## β-MoGe2 in I4/mmm, +4.5% shear strain between [001] and [100]
HSE12 results
calculated band gap Eg: 0.0 eV
measured: unstrained MoGe2 (phase not stated): band gap = 0 eV (metallic, no gap)

## trigonal AlGaIn6N8 in P3m1, no. 156
r2SCAN results
formation energy: -0.3 eV per atom

## monoclinic Be2CdSe2Te4Zn3 in C2, no. 5, uniaxial strain ∥ [100]: +1%
r2SCAN results
frequency of the lowest Γ-point optical mode (negative values denote imaginary frequencies): 46.78 cm⁻¹

## tetragonal Ni2PdRu in P4/mmm, no. 123, cell parameters taken from MnPdNi2
r2SCAN+rVV10 results
remark: doubtful: the cells may be in different spin or electronic states, so their differences needn't come from the stated change
DOS near EF (about ±0.2 eV): 0.995 states/eV per atom
⟨vF⟩: 3.030 10⁵ m/s

## TiZnB in P-3m1
PBEsol results
remark: without LO-TO splitting
highest Γ-point phonon frequency: 977 cm⁻¹

## tetragonal CuHfPt2 in P4/mmm, no. 123
PBEsol results
formation energy: -0.7 eV per atom

## orthorhombic Ag3AlAu3Ga2Y3 in Imm2, no. 44
PET-OMat-S (machine-learned potential) results
formation energy: -0.5 eV per atom

## tetragonal O3PbTi, shear strain of +0.75% between the [001] and [100] directions
PBEsol results
remark: doubtful: two programs disagree under PBEsol
static dielectric constant ε0: 62
measured: unstrained O3PbTi (perovskite, P4mm): static permittivity = 200 (approximate value)

## triclinic Cd4HgSe6Zn in P1, no. 1
PBEsol results
transverse elastic wave velocity in the polycrystal: 1.667 km/s
Debye temperature (elastic): 185.8 K

## trigonal GaIn2NSb2 in P3m1, no. 156
MACE-MPA-0 (machine-learned potential) results
volume: 27 A^3/atom

## trigonal CuW2 in P-3m1, no. 164
HSE06 results
volume: 15 A^3/atom

## tetragonal NSi2Y4 in I4/mmm, no. 139
HSE06 results
DOS near EF (about ±0.2 eV): 0.636 states/eV per atom

## tetragonal BBaGe2Ru2 in P4/mmm, no. 123
HSE06 results
remark: doubtful: it includes the strain energy of another functional's geometry
formation energy: -0.5 eV per atom

## rhombohedral ClLiSeZn in R3m, no. 160
DD-PBE0 results
calculated direct band gap: 3.707 eV

## thortveitite-type In2Ge2O7 in C2/m, +1.2% shear strain between [100] and [010]
DD-RSH-CAM results
calculated direct band gap: 5.652 eV
measured: unstrained In2Ge2O7 (C2/m): band gap = 4.43 eV

## orthorhombic ordered BaS0.25Se0.75 in Cmmm, no. 65, +1.2% isotropic strain within the (100) plane
PBEsol results
static dielectric constant ε0: 15

## tetragonal F2HfO3Sr2 in P4/nmm, no. 129
SevenNet-l3i5 (machine-learned potential) results
frequency of the lowest Γ-point optical mode (negative values denote imaginary frequencies): -30.90 cm⁻¹

## rhombohedral MgPb2Te4Zn in R3m, no. 160
r2SCAN results
remark: without LO-TO splitting
highest Γ-point phonon frequency: 259 cm⁻¹

## rhombohedral CuGeInO6Si in R3, no. 146
r2SCAN+rVV10 results
volume: 9 A^3/atom

## monoclinic ordered Ba0.125Sr0.875Si2 in Pm, no. 6
r2SCAN results
remark: doubtful
static dielectric constant ε0: 19

## tetragonal ordered HgS0.5Te0.5 in P-4m2, no. 115, +1% isotropic strain within the (001) plane
SCAN+rVV10 results
strain energy per atom: 0.922 meV atom⁻¹
mean biaxial stress (tension positive): 0.503 GPa

## rhombohedral ordered MgSe0.5Te0.5 in R-3m, no. 166, -0.8% isotropic strain within the (0001) plane
HSEsol results
calculated direct band gap: 2.042 eV

## orthorhombic Hf3InSc5 in Imm2, no. 44
PBEsol results
DOS near EF (about ±0.4 eV): 1.382 states/eV per atom
GH: 37.21 GPa
Young's modulus (Voigt–Reuss–Hill average): 96.18 GPa
max. Γ phonon freq. (computed cell): 210.0 cm⁻¹
mixing enthalpy with respect to I4/mmm Sc8In and I4/mmm Hf8In: 40.87 meV atom⁻¹
Poisson's ratio (Hill): 0.292

## trigonal S4SnZr in P-3m1, no. 164, 1/1 SL
rev-vdW-DF2 results
volume: 23 A^3/atom